formula; symmetry; method; calculated energy band gap [eV]
CsLi2F3; I4/mmm; DD-r²SCANH; 12.35